First-principles data

[r2SCAN] TiW2Re (space group Immm), (011) surface: surface energy = 3.56 J/m²
[r2SCAN+rVV10] chalcopyrite ZnSnAs2 (space group I-42d), (211) surface: surface energy = 0.83 J/m²
[r2SCAN+rVV10] Sc2SiS (space group #141), (001) surface: surface energy = 0.99 J/m²
[r2SCAN] NaSrAs (space group P-62m), (10-11) surface: surface energy = 0.66 J/m²
[r2SCAN] Nb2SbO6F (space group #74), (010) surface (remark: perhaps lowered by a distortion): surface energy = 0.23 J/m²
[r2SCAN+U] BeGa2O4 (space group #62), (121) surface: surface energy = 1.54 J/m²
[r2SCAN] ordered Mg0.2Cd0.8O (space group #82), (110) surface: surface energy = 1.24 J/m²
[r2SCAN+rVV10] LiInO2 (lithium indium oxide) (space group #141), (103) surface: surface energy = 1.26 J/m²
[r2SCAN] Y5SiS4 (space group #87), (110) surface: surface energy = 0.95 J/m²
[r2SCAN] Al5Se8 (space group #216), (100) surface: surface energy = 0.11 J/m²
[r2SCAN] ordered Mg0.5Hg0.5Te (space group #122), (110) surface: surface energy = 0.25 J/m²
[r2SCAN] AgCuHgGeTe4 (space group #82), (213) surface: surface energy = 0.34 J/m²
[r2SCAN] Sc6Al2O (space group #225), (331) surface: surface energy = 1.43 J/m²
[r2SCAN] Sc3MgRh4 (space group #229), (211) surface: surface energy = 2.01 J/m²
[r2SCAN+rVV10] AgCd2AlTe4 (space group #121), (001) surface: surface energy = 0.44 J/m²
[r2SCAN] PbAl2O4 (lead aluminate) (space group #40), (011) surface: surface energy = 1.22 J/m²
[r2SCAN] LuZr2N3 (space group #71), (103) surface: surface energy = 1.53 J/m²
[r2SCAN+U] LiNiVO4 (space group Imma), (001) surface: surface energy = 0.88 J/m²
[r2SCAN+rVV10] Zr3Cd2O (space group #213), (211) surface: surface energy = 1.81 J/m²
[r2SCAN] YInSn2 (space group #65), (111) surface: surface energy = 0.75 J/m²
[r2SCAN] Ta5Si3N (space group #193), (11-22) surface: surface energy = 2.15 J/m²
[r2SCAN+rVV10] ordered In0.75Ga0.25Bi (space group #215), (311) surface: surface energy = 0.49 J/m²
[r2SCAN] Ti4V3Mn5 (space group #38), (001) surface: surface energy = 2.31 J/m²
[r2SCAN] SmMoO4F (space group #14), (10-2) surface: surface energy = 0.44 J/m²